Compound & Symmetry & Theory & Remark & Volume [Å³/atom] \\
\hline
BaScInSi2 & #65 & PET-OMat-S (machine-learned potential) & - & 25.1 \\
Mn2MgF6 & P-3m1 & SevenNet-0 (machine-learned potential) & not the ground state & 11.5 \\